First-principles data

Q: What does r2SCAN+rVV10 give for the reaction P-O + NH3 → P-NH2 + H-O of one molecule with one P-O bond in borophosphosilicate glass with three B and two P to 14 Si (modelled as Si28B6P4O75) (at one 1.58 Å bond picked for a low transition state and for a low product, with the attacked P bonded to 4 O, and the leaving O to 1 P and 1 Si at an angle of 122° to the bond) (remark: the glass is a bond-switching model; other bonds change too)?
A: The zero-point shift in the energy of the molecular precursor state at the bond (free gas and empty glass as reference) is 0.17 eV and the change in zero-point energy on reaction (from the free molecule and the empty glass) is 0.10 eV.

Task: estimate the r2SCAN+rVV10 result for the reaction Si-H + H2O → Si-OH + H2 of one molecule with one Si-H bond in hydrogenated amorphous silicon nitride (a-SiN:H, 20 at.% H, Si<sub>44</sub>N<sub>62</sub>H<sub>26</sub> supercell) (for a single site chosen for its low-energy product, bond length 1.48 Å, the Si under attack bound to 1 H and 3 N and the departing H to 1 Si) (remark: the glass is a bond-switching model).
Answer: zero-point shift in the energy of the molecular precursor state at the bond (free gas and empty glass as reference) 0.07 eV, zero-point vibrational energy (ZPVE) correction to the saddle-point energy relative to the free molecule and the gas-free glass -0.04 eV and zero-point contribution to the reaction energy (referenced to the isolated molecule and the empty glass, by-product in the gas phase) -0.14 eV

Q: What does r2SCAN+rVV10 give for the reaction Si-CH3 + HBr → Si-Br + CH4 of one molecule with one Si-CH3 bond in low-k organosilicate glass (SiCOH) with a 2:3 CH3:Si ratio (Si<sub>27</sub>C<sub>18</sub>O<sub>45</sub>H<sub>54</sub> supercell) (attack on Si bonded to 3 O and 1 C, cleaving one 1.85 Å bond to C that carries 3 H and 1 Si, at 110°, 111° and 112° to that bond, site chosen for low TS energy) (remark: the glass is a bond-switching model)?
A: The zero-point shift in the energy of the molecular precursor state at the bond (free gas and empty glass as reference) is 0.05 eV, the zero-point vibrational energy (ZPVE) correction to the saddle-point energy relative to the free molecule and the gas-free glass is 0.09 eV and the zero-point contribution to the reaction energy (referenced to the isolated molecule and the empty glass, by-product in the gas phase) is 0.08 eV.

Task: estimate the r2SCAN+rVV10 result for the reaction Hf-O + H2O → Hf-OH + H-O of one molecule with one Hf-O bond in HfAl<sub>2</sub>O<sub>5</sub> (amorphous) (at one 3.89 Å bond picked for a low transition state and for a low product, with the attacked Hf bonded to 6 O, and the leaving O to 1 Al and 2 Hf at angles of 64°, 67° and 134° to the bond) (remark: a learned potential made the glass; other bonds change too; counted from a lower form of the glass).
Answer: zero-point shift in the energy of the molecular precursor state at the bond (free gas and empty glass as reference) 0.08 eV

Q: What does r2SCAN+rVV10 give for the reaction Si-C + HCl → Si-Cl + H-C of one molecule with one Si-C bond in amorphous hydrogenated silicon carbonitride (a-SiCN:H) containing 39 at.% hydrogen (Si<sub>36</sub>N<sub>22</sub>C<sub>28</sub>H<sub>54</sub> model) (attack on Si bonded to 2 N and 2 C, cleaving one 1.92 Å bond to C that carries 1 H and 3 Si, at 93°, 102° and 146° to that bond, site chosen for low TS energy) (remark: the glass is a bond-switching model)?
A: The zero-point shift in the energy of the molecular precursor state at the bond (free gas and empty glass as reference) is 0.03 eV and the change in zero-point energy on reaction (from the free molecule and the empty glass) is 0.18 eV.

Task: estimate the r2SCAN+rVV10 result for the reaction Si-C + HF → Si-F + H-C of one molecule with one Si-C bond in a-SiC:H with 42 at.% H (modeled as Si<sub>40</sub>C<sub>44</sub>H<sub>60</sub>) (one 1.9 Å bond, chosen for its low-lying saddle point, between the attacked Si (bonded to 4 C) and the leaving C (bonded to 4 Si, at 86°, 121° and 122° to the bond)) (remark: the glass is a bond-switching model).
Answer: zero-point shift in the energy of the molecular precursor state at the bond (free gas and empty glass as reference) 0.05 eV, zero-point vibrational energy (ZPVE) correction to the saddle-point energy relative to the free molecule and the gas-free glass -0.02 eV and change in zero-point energy on reaction (from the free molecule and the empty glass) 0.10 eV

Q: What does r2SCAN+rVV10 give for the reaction Si-CH3 + HF → Si-F + CH4 of one molecule with one Si-CH3 bond in organosilicate glass (SiCOH) with one methyl group to three Si (modelled as Si30C10O55H30) (at one 1.84 Å bond picked for a low transition state, with the attacked Si bonded to 3 O and 1 C, and the leaving C to 3 H and 1 Si at angles of 110°, 111° and 112° to the bond) (remark: the glass is a bond-switching model)?
A: The zero-point shift in the energy of the molecular precursor state at the bond (free gas and empty glass as reference) is 0.07 eV, the zero-point vibrational energy (ZPVE) correction to the saddle-point energy relative to the free molecule and the gas-free glass is -0.03 eV and the zero-point contribution to the reaction energy (referenced to the isolated molecule and the empty glass, by-product in the gas phase) is 0.03 eV.

Q: What does r2SCAN+rVV10 give for the reaction Al-O + NH3 → Al-NH2 + H-O of one molecule with one Al-O bond in Al<sub>2</sub>O<sub>3</sub> (amorphous) (attack on the Al of an AlO5 unit at one 1.88 Å bond chosen for a low saddle point, leaving O shared by 3 Al at 94° and 131° to that bond) (remark: a learned potential made the glass; other bonds change too)?
A: The zero-point shift in the energy of the molecular precursor state at the bond (free gas and empty glass as reference) is 0.17 eV.

Q: What does r2SCAN+rVV10 give for the reaction Si-O + NH3 → Si-NH2 + H-O of one molecule with one Si-O bond in organosilicate glass (SiCOH) with 25% of its bridges as Si-CH<sub>2</sub>-Si (Si<sub>32</sub>C<sub>16</sub>O<sub>48</sub>H<sub>32</sub> model) (a single typical 1.62 Å bond between the attacked Si (bound to 4 O) and the leaving O (bound to 2 Si, bond angle 136°)) (remark: the glass is a bond-switching model)?
A: The zero-point shift in the energy of the molecular precursor state at the bond (free gas and empty glass as reference) is 0.11 eV, the zero-point vibrational energy (ZPVE) correction to the saddle-point energy relative to the free molecule and the gas-free glass is -0.02 eV and the change in zero-point energy on reaction (from the free molecule and the empty glass) is 0.09 eV.

Task: estimate the r2SCAN+rVV10 result for the reaction Si-Si + NH3 → Si-NH2 + H-Si of one molecule with one Si-Si bond in amorphous Si<sub>44</sub>O<sub>66</sub> (SiOₓ, x = 1.5) (at one 2.36 Å bond picked for a low product, with the attacked Si bonded to 2 O and 2 Si, and the leaving Si to 2 O and 2 Si at angles of 97°, 115° and 117° to the bond) (remark: the glass is a bond-switching model).
Answer: zero-point shift in the energy of the molecular precursor state at the bond (free gas and empty glass as reference) 0.11 eV and change in zero-point energy on reaction (from the free molecule and the empty glass) 0.01 eV

Q: What does r2SCAN+rVV10 give for the reaction Si-C + HF → Si-F + H-C of one molecule with one Si-C bond in amorphous SiOCN containing 11 atomic percent hydrogen (modeled as Si<sub>40</sub>O<sub>40</sub>N<sub>18</sub>C<sub>10</sub>H<sub>14</sub>) (at one 1.84 Å bond picked for a low transition state, with the attacked Si bonded to 2 O, 1 N and 1 C, and the leaving C to 4 Si at angles of 96°, 103° and 119° to the bond) (remark: the glass is a bond-switching model)?
A: The zero-point shift in the energy of the molecular precursor state at the bond (free gas and empty glass as reference) is 0.07 eV and the change in zero-point energy on reaction (from the free molecule and the empty glass) is 0.13 eV.

Q: What does r2SCAN+rVV10 give for the reaction Si-O + HF → Si-F + H-O of one molecule with one Si-O bond in phosphosilicate glass with one P to eight Si (modelled as Si32P4O74) (at one 1.6 Å bond picked as typical, with the attacked Si bonded to 4 O, and the leaving O to 2 Si at an angle of 156° to the bond) (remark: the glass is a bond-switching model)?
A: The zero-point shift in the energy of the molecular precursor state at the bond (free gas and empty glass as reference) is 0.07 eV, the zero-point vibrational energy (ZPVE) correction to the saddle-point energy relative to the free molecule and the gas-free glass is 0.04 eV and the change in zero-point energy on reaction (from the free molecule and the empty glass) is 0.10 eV.

Task: estimate the r2SCAN+rVV10 result for the reaction Si-O + H2 → Si-H + H-O of one molecule with one Si-O bond in organosilicate glass (SiCOH) with CH3/Si = 1 (Si<sub>22</sub>C<sub>22</sub>O<sub>33</sub>H<sub>66</sub> model) (one site selected for low final-state energy, d(Si–O) = 1.63 Å, ∠Si–O–Si = 135°, attacked Si with 3 O and 1 C neighbors, leaving O with 2 Si) (remark: the glass is a bond-switching model).
Answer: zero-point shift in the energy of the molecular precursor state at the bond (free gas and empty glass as reference) 0.11 eV, zero-point vibrational energy (ZPVE) correction to the saddle-point energy relative to the free molecule and the gas-free glass 0.12 eV and change in zero-point energy on reaction (from the free molecule and the empty glass) 0.24 eV

Task: estimate the r2SCAN+rVV10 result for the reaction Si-O + H2O → Si-OH + H-O of one molecule with one Si-O bond in bond-switching model of amorphous SiO<sub>2</sub> at normal density (site selected for a low-lying product state, Si–O distance 1.64 Å, first shell of 4 O for the attacked Si and 2 Si for the leaving O, Si–O–Si = 143°) (remark: the glass is a bond-switching model).
Answer: zero-point shift in the energy of the molecular precursor state at the bond (free gas and empty glass as reference) 0.09 eV, zero-point vibrational energy (ZPVE) correction to the saddle-point energy relative to the free molecule and the gas-free glass 0.00 eV and change in zero-point energy on reaction (from the free molecule and the empty glass) 0.10 eV

Task: estimate the r2SCAN+rVV10 result for the reaction Zn-O + H2O → Zn-OH + H-O of one molecule with one Zn-O bond in Zn<sub>2</sub>SiO<sub>4</sub> (amorphous) (at one 2.09 Å bond picked for a low product, with the attacked Zn bonded to 4 O, and the leaving O to 1 Si and 2 Zn at angles of 97° and 137° to the bond) (remark: a learned potential made the glass).
Answer: zero-point shift in the energy of the molecular precursor state at the bond (free gas and empty glass as reference) 0.14 eV

Task: estimate the r2SCAN+rVV10 result for the reaction Si-OH + HF → Si-F + H2O of one molecule with one Si-OH bond in a-SiO<sub>2</sub> (1 OH per 6 Si, Si<sub>36</sub>O<sub>75</sub>H<sub>6</sub> supercell) (single site chosen for low TS energy, bond length: 1.62 Å, attacked Si coordination: 4 O, leaving O coordination: 1 H + 1 Si, bond angle at that O: 118°) (remark: the glass is a bond-switching model).
Answer: zero-point shift in the energy of the molecular precursor state at the bond (free gas and empty glass as reference) 0.10 eV and zero-point contribution to the reaction energy (referenced to the isolated molecule and the empty glass, by-product in the gas phase) 0.01 eV